GGA-PBE run on InGaAl2O6 (space group R3, rhombohedral), zinc-on-aluminum substitution (ZnAl) (site 2 of 2), on 1 of 8 sublattice sites (remark: doubtful) finished: total spin magnetic moment of the cell = 1 μ_B
WC run on InGa2As3(11-20) surface (space group P3m1, trigonal), film thickness 6.3 Å (remark: doubtful: it includes the strain energy of another functional's geometry) finished: surface energy = 0.65 J m-2
MS2 run on GeSiO4 (space group Pmmm) finished: calculated band gap E_g = 3.38 eV
PBE+D3(BJ) run on HfZrNbS6 (space group P3m1, trigonal), neutral zirconium on the niobium site (ZrNb), 36-atom supercell finished: electronic DOS in a window of about ±0.4 eV centered on the Fermi energy = 0.232 states/eV per atom